{"formula": "Ni₃Si₂", "sg": "No. 63", "case": "chlorine interstitial", "xc": "r²SCAN", "remark": "with the framework broken", "binding energy of a single interstitial Cl atom [eV]": -3.09}
{"formula": "EuNiIn₅", "sg": "No. 123", "case": "chlorine interstitial", "xc": "r²SCAN", "binding energy of a single interstitial Cl atom [eV]": -0.13, "relaxation volume Ω_rel of an interstitial chlorine atom [Å3]": 23.1, "change in total magnetization of the cell upon insertion of one Cl atom [Bohr magnetons]": 0.00}
{"formula": "Sc11Ge10", "sg": "I4/mmm", "case": "interstitial Cl", "xc": "r²SCAN", "binding energy of a single interstitial Cl atom [eV]": 0.35, "relaxation volume Ω_rel of an interstitial chlorine atom [Å3]": 19.3, "change in total magnetization of the cell upon insertion of one Cl atom [Bohr magnetons]": 2.4}
{"formula": "Ni₅Ge₂", "sg": "No. 185", "case": "chlorine interstitial", "xc": "r²SCAN", "remark": "with the framework broken", "binding energy of a single interstitial Cl atom [eV]": -2.09}
{"formula": "L12 Cu₃Al", "case": "chlorine interstitial", "xc": "revTPSS", "binding energy of a single interstitial Cl atom [eV]": -4.43, "relaxation volume Ω_rel of an interstitial chlorine atom [Å3]": 30.2, "change in total magnetization of the cell upon insertion of one Cl atom [Bohr magnetons]": 0.00}
{"formula": "Ta₄BTe₈", "sg": "No. 55", "case": "chlorine interstitial", "xc": "r²SCAN+rVV10", "binding energy of a single interstitial Cl atom [eV]": 0.44, "relaxation volume Ω_rel of an interstitial chlorine atom [Å3]": 59.8, "change in total magnetization of the cell upon insertion of one Cl atom [Bohr magnetons]": 0.00}
{"formula": "Cu₇Si", "sg": "No. 225", "case": "chlorine interstitial", "xc": "r²SCAN", "remark": "with one Cu atom pushed out of its site, sensitive to the k-mesh, with the framework broken", "binding energy of a single interstitial Cl atom [eV]": -3.76}
{"formula": "BiIn₄Te₃", "sg": "No. 139", "case": "chlorine interstitial", "xc": "r²SCAN+rVV10", "remark": "with the framework broken", "binding energy of a single interstitial Cl atom [eV]": -0.24}
{"formula": "Zr5O2N", "sg": "C2/c", "case": "interstitial Cl", "xc": "LDA", "remark": "with one O atom pushed out of its site", "binding energy of a single interstitial Cl atom [eV]": 0.44, "relaxation volume Ω_rel of an interstitial chlorine atom [Å3]": 11.8}
{"formula": "HfNb₂C₂", "sg": "No. 71", "case": "chlorine interstitial", "xc": "r²SCAN", "binding energy of a single interstitial Cl atom [eV]": 0.15, "relaxation volume Ω_rel of an interstitial chlorine atom [Å3]": 10.3, "change in total magnetization of the cell upon insertion of one Cl atom [Bohr magnetons]": 0.00}
{"formula": "NbP", "sg": "I41md", "case": "interstitial Cl", "xc": "r²SCAN", "binding energy of a single interstitial Cl atom [eV]": -4.48, "relaxation volume Ω_rel of an interstitial chlorine atom [Å3]": 21.5, "change in total magnetization of the cell upon insertion of one Cl atom [Bohr magnetons]": 0.00}